Calculated properties

PBEsol run on RbLi2CuSe2 [I4mm, #107] finished: calculated E_gap = 2.1 eV
HISS run on La2Cu2I [P-6m2], on the lattice of La2Ni2I finished: calculated E_gap = 0.0 eV
B3PW91 run on enargite-type Cu3PS4, biaxially strained by -1% in the (010) plane finished: calculated E_gap = 2.7 eV
DD-r²SCANH run on NaInS2 [C2] finished: calculated E_gap = 3.3 eV [measured: NaInS2 (R-3m): band gap 2.3 eV]
HSE06 run on hexagonal Fe3Sn, -0.5% strain applied along the [1-100] axis finished: calculated E_gap = 0.0 eV
HSE06 run on V2Ni5Pd [I4/mmm] finished: calculated E_gap = 0.0 eV
GW (G₀W₀@r²SCAN) run on B4 MgSe, biaxially strained by -1.2% in the (10-10) plane finished: calculated E_gap = 4.5 eV [measured: unstrained MgSe (zinc blende, F-43m): band gap 4.05 eV (300 K)]
HSE06 run on BaZnO2 [Cmcm, #63] finished: calculated E_gap = 3.8 eV
rMGGAC run on AgInAu [Ima2, #46] finished: calculated E_gap = 0.0 eV
r²SCAN run on La2Rh2Ag [P2/m, #10], +2.4% (001) biaxial strain, out-of-plane dimension fixed finished: calculated E_gap = 0.0 eV
HSE06+D3(BJ) run on 2H-WSe2 [P63/mmc], -3% uniaxial strain along [0001] finished: calculated E_gap = 1.3 eV [measured: WSe2 (P63/mmc): band gap 1.2 eV (n-type)]
DD-r²SCANH run on LaAlSeS [Pm, #6] finished: calculated E_gap = 0.9 eV
HSE06 run on B4P3Sb [P3m1, #156] finished: calculated E_gap = 0.6 eV
B3LYP run on In2C3N6 [C2/m, #12], -1.5% strain applied along the [100] axis finished: calculated E_gap = 2.9 eV
CAM-B3LYP+SOC run on LaBiAl2O6 [R3, #146] finished: calculated E_gap = 6.8 eV
PBEsol run on Mo4Al3 [P6/mmm, #191], in the unit cell of Nb4Al3 finished: calculated E_gap = 0.0 eV
LDA run on In3GaSe3S [R3m], at 3 GPa finished: calculated E_gap = 0.3 eV
r²SCAN run on NaTaO3 [R-3, #148] finished: calculated E_gap = 5.2 eV [measured: NaTaO3 (perovskite, Pnma): band gap 4.0 eV (powder, solid-state synthesis at 850 °C)]
evGW0@r²SCAN run on In2S3 [Pbcn, #60] finished: calculated E_gap = 1.4 eV [measured: In2S3 (I41/amd): band gap 2.1 eV]
HISS run on ordered Zr0.5Ti2.5Sn [I4/mmm, #139] finished: calculated E_gap = 0.0 eV
HISS run on Rb2IBrF2 [Cmcm, #63] finished: calculated E_gap = 3.6 eV
GW (G₀W₀@PBE) run on B3 BeS finished: calculated E_gap = 4.4 eV [measured: band gap 5.5 eV]
r²SCAN+SOC run on NbIrSi [F-43m], on the lattice of NbIrGe finished: calculated E_gap = 0.7 eV
PBEsol+U run on ZnSc2SeS3 [Cm] finished: calculated E_gap = 2.2 eV